We ran PBE+U on Eu3MnFeC6 in P63/m and found that its lattice constant a is 8.237 Å and its lattice constant c is 5.262 Å.
When MgCd2Te3 in P63mc is calculated with PBE, the lattice constant a is 4.655 Å, the lattice constant c is 22.82 Å, the density is 4.901 g/cm³ and the mean distance to the nearest neighbour is 2.844 Å.